DFT results

* orthorhombic Ta2O5 (Cmmm, orthorhombic), -1.5% (010) biaxial strain, out-of-plane dimension fixed: DFT (LDA) mean NN distance 1.908 Å, shortest Ta nearest-neighbour distance 1.886 Å, d_max from Ta to its first coordination shell 2.182 Å
* ordered Hf0.5Ti0.5SSe, nanosheet, in-plane strain: -0.8%, biaxial: DFT (r2SCAN) mean NN distance 2.498 Å, thickness d from the bottommost to the topmost atom 3.132 Å, shortest Ti nearest-neighbour distance 2.442 Å, d_max from Ti to its first coordination shell 2.568 Å
* TaReSe4 (P-6m2), on the lattice of TiReSe4: PBE+D3(BJ) mean NN distance 2.553 Å, average distance from the Ta site to its 6 nearest neighbors 2.586 Å
* monoclinic LaVMo2 (P2/m, monoclinic), lattice fixed to that of HfVMo2: DFT (PBEsol) mean NN distance 2.642 Å, average distance from the La site to its 14 nearest neighbors 2.948 Å
* hexagonal ZrN (P6_3/mmc, hexagonal), -4.5% (0001) biaxial strain, out-of-plane dimension fixed: DFT (PBEsol) mean NN distance 2.213 Å, shortest N nearest-neighbour distance 2.213 Å, d_max from N to its first coordination shell 2.213 Å
* tetragonal AgAuF4 (I4/mcm, tetragonal), lattice fixed to that of NaAuF4: DFT (PBE) (remark: doubtful) mean NN distance 2.064 Å
* AlI3, sheet, +1% biaxial strain in its plane: DFT (r2SCAN) mean NN distance 2.772 Å, thickness d from the bottommost to the topmost atom 3.171 Å, shortest I nearest-neighbour distance 2.772 Å, d_max from I to its first coordination shell 2.772 Å
* trigonal Y2AuAlTe5 (P3m1, trigonal), +2.4% (10-10) biaxial strain, out-of-plane dimension fixed: rev-vdW-DF2 mean NN distance 2.882 Å, shortest Y nearest-neighbour distance 2.954 Å, d_max from Y to its first coordination shell 3.250 Å
* Ti3V3C2N4 (C2/m), +2.4% biaxial strain in the (001) plane, other dimensions held: DFT (PBE) mean NN distance 2.052 Å, shortest Ti nearest-neighbour distance 2.055 Å, d_max from Ti to its first coordination shell 2.226 Å
* orthorhombic ordered Ba0.5Ca0.5ZrO3 (Amm2, orthorhombic), lattice fixed to that of BaSrZr2O6: DFT (PBEsol) mean NN distance 2.149 Å, average distance from the Ca site to its 12 nearest neighbors 2.913 Å
* MgHgZn2O4 (P3m1), +4.5% shear strain between [0001] and [1-100]: DFT (PBE) mean NN distance 2.015 Å, shortest Zn nearest-neighbour distance 1.966 Å, d_max from Zn to its first coordination shell 2.041 Å
* rhombohedral Mg2Ge2N3Cl3 (R3, rhombohedral), +3.6% (10-10) biaxial strain, out-of-plane dimension fixed: DFT (PBEsol) mean NN distance 2.128 Å, shortest Mg nearest-neighbour distance 2.150 Å, d_max from Mg to its first coordination shell 2.662 Å
* rhombohedral ordered Sn0.2Ge0.8S0.4Se0.6 (R3m, rhombohedral), +2% (10-10) biaxial strain, out-of-plane dimension fixed: DFT (LDA) mean NN distance 2.638 Å, shortest Sn nearest-neighbour distance 2.697 Å, d_max from Sn to its first coordination shell 2.719 Å
* Co7Ge4 (P-6m2), +1.5% biaxial strain in the (0001) plane, other dimensions held: DFT (LDA) mean NN distance 2.322 Å, shortest Co nearest-neighbour distance 2.275 Å, d_max from Co to its first coordination shell 2.611 Å
* orthorhombic ordered Zr0.75Ti0.25O2 (Amm2, orthorhombic), uniaxial strain ∥ [100]: -1.5%, transverse dimensions constant: DFT (PBE) mean NN distance 2.006 Å, shortest O nearest-neighbour distance 1.939 Å, d_max from O to its first coordination shell 2.087 Å
* WCrO6, nanosheet: DFT (PBEsol) mean NN distance 1.718 Å, thickness d from the bottommost to the topmost atom 6.087 Å, lattice constant a 3.581 Å, cell parameter along the b axis 3.837 Å, average distance from the Cr site to its 5 nearest neighbors 1.834 Å